We ran DFT-PBEsol on EuYRu4Al6 in P6/mmm and found that its average DOS within approximately ±0.4 eV of the Fermi level is 1.075 states/eV per atom, its electron spin polarization in an energy window around EF is 25.60 % and its highest spin moment of any atom is 6.423 μB.